Simulation summary

formula, symmetry, system, method, calculated band gap [eV]
rhombohedral In5As4Sb, R3m, P = 1 GPa, r2SCAN0, 0.77